Calculated properties

r2SCAN+rVV10 gives Ba2CaAs2 (Ibam) a shear modulus G of 15 GPa and a Young's modulus E of 40 GPa.